* AuSnTeSe (R3m): PET-OMat-S (machine-learned potential) elastic constant C44 12.44 GPa, Poisson's ratio (Hill average) 0.388, longitudinal speed of sound in a polycrystal 2.941 km/s, transverse speed of sound in a polycrystal 1.256 km/s, elastic Debye temperature 143.3 K
* RuZrSr₂O₆ (C2/m), -0.8% uniaxial strain along [001]: DFT (PBE) longest distance from O to its first shell of neighbours 2.090 Å, mean transverse strain 0.267 %